Simulation summary

Formula & Symmetry & Method & Result \\
\hline
CsNaLaCl5 & C2/c, monoclinic & r2SCAN+rVV10 & average atomic basin volume of cesium from Bader analysis 39.8 Å^3; average atomic basin volume of sodium from Bader analysis 10.4 Å^3; average atomic basin volume of lanthanum from Bader analysis 20.8 Å^3; average atomic basin volume of chlorine from Bader analysis 38.4 Å^3 \\
BaAg2In3 & C2/m, monoclinic & r²SCAN & average atomic basin volume of barium from Bader analysis 28.5 Å^3; average atomic basin volume of silver from Bader analysis 25.5 Å^3; average atomic basin volume of indium from Bader analysis 26.1 Å^3 \\